DFT results

the gas-phase reaction SnPhCl3 → SnCl3 + Ph was studied in a collision-limit estimate on r²SCAN-D4//PBE0-D3(BJ) (remark: not checked against measurements), where its upper-limit estimate of log10(k∞ / s⁻¹) at T = 200 °C equals -12.4, its upper-limit estimate of log10(k∞ / s⁻¹) at T = 300 °C equals -6.8 and its upper-limit estimate of log10(k∞ / s⁻¹) at T = 400 °C equals -3.0.
the Σ61 (11 1 0)[001] symmetric tilt grain boundary in bcc W was studied in r2SCAN, where its radius of the largest empty sphere, measured to the nearest atom center equals 2.37 Å.
Within CCSD(T)//ωB97X-D3(BJ), the gas-phase dissociative electron attachment e⁻ + InMe3(NH3) → InMe2(NH3)⁻ (as loosely held pieces) + CH3 (remark: not checked against measurements) is found to have a thermochemical threshold at 0 K of 1.84 eV.
The reaction O-H* + CoCp2 → O-Co(C5H5)* + CpH (first ligand exchange) on α-cristobalite SiO2(101) with 4.9 single silanols per nm² (1.63 nm² cell) was studied in HSE06-D3(BJ)//r²SCAN+rVV10 (remark: not checked against measurements; its electronic state is in doubt), where its reaction energy after desorption of the gaseous product, relative to the separated reactants equals 0.35 eV, its reaction energy ΔE, separated reactants → separated products, at the most favorable site found equals -0.01 eV and its energy required to desorb the gaseous product equals 0.61 eV.
Within RPBE on r²SCAN+rVV10 geometries, one Ag atom on free-standing monolayer 1H-MoS2 with a 21.8° tilt boundary of pentagons and heptagons, with S-S bonds (remark: the same calculation in r2SCAN+rVV10 missed its lab check) is found to have a binding energy at the most stable site, relative to the free atom (positive = bound) of 0.49 eV and a ΔE_min (ref. adatom on pristine sheet) of -0.33 eV.
Within r²SCAN ΔSCF on r²SCAN+rVV10 geometries, an N atom (bonded to N, and to Ta of the surface) of intact adsorbed N2O on structurally distorted (100)-oriented cubic TaN with a bare surface (coverage 0.65 per nm²) (remark: not checked against measurements; the thin slab distorts; the surface is metastable, as it has a lower form; the slab is probably too thin, so it may be 0.4 eV off; at best metastable, as a reacted form is lower) is found to have a ΔEB(N 1s) vs. N bonded to N in N₂O(g), Φ of the adsorbate-free surface added of -8.06 eV, an initial-state component of the N 1s binding-energy shift with respect to N bonded to one other N in the free N₂O molecule (vacuum-referenced by adding the adsorbate-free surface's work function) of -2.97 eV and a ΔBE_final-state(N 1s) relative to N bonded to N in N₂O(g) after adding Φ of the adsorbate-free surface of -5.09 eV.
Within r²SCAN+rVV10, the reaction MoCl5 → MoCl4* + Cl* at a full inhibitor layer of acetylacetone (enol) (bound by Hacac → C5H7O2* + ½ H2; 3.4 per nm²) on bare TiN(100) (1.78 nm² cell) is found to have a qB(reacting Ti, TS) from Bader charge analysis of 1.95 e, a qB(reacting Mo, TS) from Bader charge analysis of 1.69 e and a qB(reacting Cl, TS) from Bader charge analysis of -0.70 e.
Within r2SCAN, H on N's site in BN [F-43m] (charge -2, H relaxed off the site, like an interstitial beside a vacancy) is found to have an interatomic distance between H and the closest of the nitrogen atoms neighboring it or its unrelaxed position of 1.04 Å, a H–N bond-stretching force constant (closest N atom among the neighbours of H and of its original site) of 28.8 eV/Å², a length of each of the 2nd through 3rd shortest H–N contacts, counting neighbors of H and of its unrelaxed position of 1.94 Å, a longitudinal force constant between H and each of the 2nd to 3rd nearest N atoms neighboring it or its starting site of -0.8 eV/Å², an interatomic distance between H and the closest of the boron atoms neighboring it or its unrelaxed position of 2.03 Å and a H–B bond-stretching force constant (closest B atom among the neighbours of H and of its original site) of 3.2 eV/Å².
The etch step H2O2(g) → H2O (near the surface, with no covalent bond to it) + O (on its neighbour Si and the site's own Si), with the surface's Si-Si (the named bond) parted (the first reaction of H2O2 near the Si-Si back bond of (*Si)3SiH) on Si(111) capped by a monolayer of H, one on each topmost Si (1.15 nm² cell) was studied in transition-state theory on HSE06-D3(BJ)//r²SCAN+rVV10 (remark: r2SCAN+rVV10 missed its lab check on barriers; a structure isn't fully relaxed; another bond may react more easily), where its log10 of the rate per vacant site in s⁻¹ for barrier crossing from the gas phase, 1 Torr and 25 °C equals -18.2, its log10 of the rate per vacant site in s⁻¹ for barrier crossing from the gas phase, 1 Torr and 250 °C equals -9.3, its log10 of the rate per vacant site in s⁻¹ for barrier crossing from the gas phase, 1 Torr and 600 °C equals -4.4 and its log10 of the rate constant (s⁻¹) from the adsorbed state at 25 °C equals -10.5.
Within scalar-relativistic r²SCAN, the Ar + Kr system (two neutral atoms in free space) (lowest electronic state found, classical scattering by the repulsive part of the potential, Ar striking Kr at rest, by laboratory energy) (remark: this method missed its lab check on noble gases' repulsion below 80 eV) is found to have a nuclear stopping cross section at 148 eV of 287 eV Å², a nuclear stopping cross section at 443 eV of 483 eV Å², a nuclear stopping cross section at 1477 eV of 757 eV Å² and a nuclear stopping cross section at 4430 eV of 1090 eV Å².
the aqueous-phase hydrolysis of the Si-C linkage by H₃O⁺ in the SiF₃-CH₃ cluster representing a low-κ organosilicate dielectric (1 further explicit water, etchant at 1 mol/L, an alternative to the lowest path found, direct path with no adduct) was studied in LC-ωPBE-D3(BJ)/SMD//B3LYP-D4 (remark: this method missed its lab check; a structure keeps a stray imaginary mode; with so few waters the separated reactants lie too high, so the etchant seems too reactive), where its ΔG‡(25 °C, largest rise from reactants or any earlier minimum) equals 203.0 kJ mol⁻¹.
A Zn atom (bonded to 4 O; 2.91 Å from the defect) at interstitial H (charge -1; as a hydroxyl; nearest metals Zn at 2.4 Å, In at 2.7 Å, In at 2.8 Å, Zn at 2.9 Å and In at 2.9 Å) in low-density a-InGaZnO₄ (ρ = 4.75 g/cm³) was studied in LAK on r²SCAN geometries (remark: such values missed their lab check; a learned potential made the glass; metals trap two of the electrons, and in HSE06 such forms are almost never as stable as charge +1; includes a lasting rearrangement of the glass; the sign means little, as η is near 1), where its ⁶⁷Zn quadrupolar coupling constant C_Q equals 32.0 MHz.
Within r²SCAN+rVV10, trimethylgallium adsorbed on a full inhibitor layer of butanethiol (bound by BuSH → C4H9S* + ½ H2; 5.9 per nm²), less one molecule per cell, on clean (110) surface of molybdenum (1.54 nm² cell) (remark: not checked against measurements) is found to have a molecular ΔE_ads (negative for binding) of -0.37 eV.
Within HISS, O vacancy in the vicinity of the a-InGa₃Zn₂O₈/a-HfO₂ interface (2.5 Å into the amorphous InGa3Zn2O8 from interface 1) (remark: one site in one model; a metastable level in HSE06; the glass itself may hold the carrier; the same calculation in HSE06 missed its lab check) is found to have a thermodynamic transition level ε(+1/0) relative to the valence band maximum of amorphous InGa₃Zn₂O₈ of 2.89 eV.
rhombohedral Sc₇Cl₁₂ [No. 148] was studied in optB88-vdW//rev-vdW-DF2 (remark: not checked against measurements; has imaginary modes; its phonons are doubtful; open d shells are described poorly without a U), where its free energy of formation at 200 °C from solid scandium and Cl₂ gas at 1 bar, with harmonic phonons equals -1.791 eV/atom, its free energy of formation at 300 °C from solid scandium and Cl₂ gas at 1 bar, with harmonic phonons equals -1.740 eV/atom and its free energy of formation at 400 °C from solid scandium and Cl₂ gas at 1 bar, with harmonic phonons equals -1.689 eV/atom.
gaseous NbMe4 (name: tetramethylniobium) was studied in r²SCAN-D4//ωB97X-D3(BJ) (remark: not checked against measurements), where its vertical ionization potential equals 6.26 eV, its adiabatic ionization energy (AIE) equals 5.99 eV, its electron affinity at the fixed neutral geometry equals 0.34 eV, its electron affinity E(optimized neutral) − E(optimized anion) equals 0.66 eV and its anion vertical detachment energy equals 0.92 eV.